With LAK ΔSCF on r²SCAN geometries, we obtain for a Zn atom (neighbours O at 1.95, 2.00 and 2.05 Å; H at 1.75 Å; nearest metal Ga at 2.94 Å; 1.75 Å from the defect) at an O vacancy holding one H (charge +1; as H on metal; the missing O was bonded to 3 In and 1 Zn; nearest metals Zn at 2.0 Å, In at 2.0 Å, In at 2.7 Å, In at 3.1 Å and Ga at 3.3 Å) in melt-quenched amorphous InGaZnO₄ (quench rate 3 K/ps) (remark: not checked against measurements; a learned potential made the glass; without the cell's charged background, about 0.2 eV higher per unit of positive charge) a XPS chemical shift ΔE_b of the Zn 2p level relative to its mean in the defect-free film of 0.13 eV.